First-principles data

## Hf2ZrTiO8 in #25, at 3 GPa
LDA results
m_h* (harmonic average over directions): 1.591 m₀